Calculated properties

We ran r2SCAN on Ni<sub>2</sub>CoSc<sub>6</sub> [Immm] and found that its number of electrons in occupied 3d states per Sc atom is 1.9, its DOS-weighted average of E − E<sub>F</sub> over occupied Sc 3d states is -1.39 eV, its number of electrons in occupied 3d states per Co atom is 7.9, its DOS-weighted average of E − E<sub>F</sub> over occupied Co 3d states is -1.76 eV, its number of electrons in occupied 3d states per Ni atom is 8.9 and its DOS-weighted average of E − E<sub>F</sub> over occupied Ni 3d states is -2.26 eV. When Y<sub>2</sub>LaRb<sub>3</sub>S<sub>6</sub> [C2/m] is calculated with r2SCAN+rVV10, the number of electrons in occupied 3p states per S atom is 4.9 and the occupied S 3p band center relative to the valence band maximum is -1.21 eV. We ran r2SCAN+rVV10 on tvalchrelidzeite (Hg<sub>3</sub>SbAsS<sub>3</sub>) and found that its number of electrons in occupied 5d states per Hg atom is 9.9, its occupied Hg 5d band center relative to the valence band maximum is -6.61 eV, its number of electrons in occupied 5s states per Sb atom is 1.8, its occupied Sb 5s band center relative to the valence band maximum is -8.44 eV, its number of electrons in occupied 5p states per Sb atom is 2.5 and its number of electrons in occupied 4s states per As atom is 1.9. We ran r2SCAN+rVV10 on C4H12N18O4Zn [P21/c] and found that its number of electrons in occupied 3d states per Zn atom is 10, its occupied Zn 3d band center relative to the valence band maximum is -4.33 eV, its number of electrons in occupied 2p states per C atom is 1.8, its occupied C 2p band center relative to the valence band maximum is -6.13 eV, its number of electrons in occupied 2p states per O atom is 5.1 and its occupied O 2p band center relative to the valence band maximum is -4.06 eV. We ran r2SCAN on Sc<sub>6</sub>SeS<sub>5</sub> [C2/m] and found that its number of electrons in occupied 3d states per Sc atom is 2.0, its DOS-weighted average of E − E<sub>F</sub> over occupied Sc 3d states is -3.56 eV, its number of electrons in occupied 4p states per Se atom is 4.8, its DOS-weighted average of E − E<sub>F</sub> over occupied Se 4p states is -5.01 eV, its number of electrons in occupied 3p states per S atom is 4.8 and its DOS-weighted average of E − E<sub>F</sub> over occupied S 3p states is -5.70 eV. When Bi<sub>2</sub>Pd<sub>4</sub>Ba<sub>3</sub>As<sub>2</sub> [P-3m1] is calculated with r2SCAN+rVV10, the number of electrons in occupied 5p states per Ba atom is 6.0, the DOS-weighted average of E − E<sub>F</sub> over occupied Ba 5p states is -13.47 eV, the number of electrons in occupied 4d states per Pd atom is 9.4, the DOS-weighted average of E − E<sub>F</sub> over occupied Pd 4d states is -2.93 eV, the number of electrons in occupied 6s states per Bi atom is 1.8 and the DOS-weighted average of E − E<sub>F</sub> over occupied Bi 6s states is -11.30 eV. We ran r2SCAN+rVV10 on Tb7NiI12 [R-3] and found that its number of electrons in occupied 5d states per Tb atom is 2.1, its number of electrons in occupied 3d states per Ni atom is 8.6, its occupied Ni 3d band center relative to the valence band maximum is -2.67 eV, its number of electrons in occupied 5p states per I atom is 5.3 and its occupied I 5p band center relative to the valence band maximum is -4.42 eV. When PaHg<sub>2</sub>TlCl<sub>6</sub> [Fm-3m] is calculated with r2SCAN+rVV10, the number of electrons in occupied 5f states per Pa atom is 1.6, the occupied Pa 5f band center relative to the valence band maximum is -2.47 eV, the number of electrons in occupied 3p states per Cl atom is 5.2 and the occupied Cl 3p band center relative to the valence band maximum is -2.67 eV. We ran r2SCAN on CdNi<sub>2</sub>Nd<sub>2</sub> [P4/mbm] and found that its number of electrons in occupied 5d states per Nd atom is 2.5, its DOS-weighted average of E − E<sub>F</sub> over occupied Nd 5d states is -2.02 eV, its number of electrons in occupied 3d states per Ni atom is 8.9, its DOS-weighted average of E − E<sub>F</sub> over occupied Ni 3d states is -1.67 eV, its number of electrons in occupied 4d states per Cd atom is 9.9 and its DOS-weighted average of E − E<sub>F</sub> over occupied Cd 4d states is -8.90 eV. When TaNb2W [P4/mmm] is calculated with r2SCAN, the number of electrons in occupied 5d states per Ta atom is 3.9, the DOS-weighted average of E − E<sub>F</sub> over occupied Ta 5d states is -1.65 eV, the number of electrons in occupied 4d states per Nb atom is 4.3, the DOS-weighted average of E − E<sub>F</sub> over occupied Nb 4d states is -1.90 eV, the number of electrons in occupied 5d states per W atom is 4.9 and the DOS-weighted average of E − E<sub>F</sub> over occupied W 5d states is -1.95 eV. When Bi<sub>8</sub>Te<sub>9</sub> [R-3m] is calculated with r2SCAN+rVV10, the number of electrons in occupied 6s states per Bi atom is 1.9, the DOS-weighted average of E − E<sub>F</sub> over occupied Bi 6s states is -11.28 eV, the number of electrons in occupied 6p states per Bi atom is 2.7, the number of electrons in occupied 5s states per Te atom is 1.9, the DOS-weighted average of E − E<sub>F</sub> over occupied Te 5s states is -11.41 eV and the number of electrons in occupied 5p states per Te atom is 4.3. When Ga<sub>2</sub>Ca<sub>3</sub>As<sub>4</sub> [Pnnm] is calculated with r2SCAN, the number of electrons in occupied 4s states per Ga atom is 1.1, the occupied Ga 4s band center relative to the valence band maximum is -7.21 eV, the number of electrons in occupied 4p states per Ga atom is 1.9, the number of electrons in occupied 4s states per As atom is 1.6, the occupied As 4s band center relative to the valence band maximum is -10.51 eV and the number of electrons in occupied 4p states per As atom is 4.3. We ran r2SCAN on In<sub>3</sub>CuPd<sub>2</sub>Sc<sub>3</sub> [P-62m] and found that its number of electrons in occupied 3d states per Sc atom is 1.8, its DOS-weighted average of E − E<sub>F</sub> over occupied Sc 3d states is -1.92 eV, its number of electrons in occupied 4d states per Pd atom is 9.3, its DOS-weighted average of E − E<sub>F</sub> over occupied Pd 4d states is -3.44 eV, its number of electrons in occupied 3d states per Cu atom is 9.7 and its DOS-weighted average of E − E<sub>F</sub> over occupied Cu 3d states is -3.44 eV. We ran r2SCAN on Y2Cu2O2TeSe [P4mm] and found that its number of electrons in occupied 4d states per Y atom is 1.3, its occupied Y 4d band center relative to the valence band maximum is -4.70 eV, its number of electrons in occupied 3d states per Cu atom is 9.8, its occupied Cu 3d band center relative to the valence band maximum is -2.40 eV, its number of electrons in occupied 2p states per O atom is 4.9 and its occupied O 2p band center relative to the valence band maximum is -4.46 eV. When Ag2Sc2HfS6 [P-31m] is calculated with r2SCAN, the number of electrons in occupied 4d states per Ag atom is 9.8, the occupied Ag 4d band center relative to the valence band maximum is -3.16 eV, the number of electrons in occupied 3d states per Sc atom is 1.7, the number of electrons in occupied 5d states per Hf atom is 2.6, the number of electrons in occupied 3p states per S atom is 4.8 and the occupied S 3p band center relative to the valence band maximum is -2.78 eV. We ran r2SCAN+rVV10 on PdTl<sub>4</sub>P<sub>2</sub>S<sub>8</sub> [P-1] and found that its number of electrons in occupied 3p states per S atom is 4.5 and its occupied S 3p band center relative to the valence band maximum is -2.65 eV.